* CH₃NC(CH)O* + O* -> CH₃NC(C)O* + OH* on Ru (10-11): rev-vdW-DF2 (remark: not checked against measurements) energy change of the surface reaction, each species adsorbed on its own 0.18 eV
* decomposition of surface-bound N(CH₃)₂ to surface-bound CH₃NCH₂ and hydrogen adatom on Mo(111): RPBE//rev-vdW-DF2 (remark: not checked against measurements) energy change of the surface reaction, each species adsorbed on its own -0.24 eV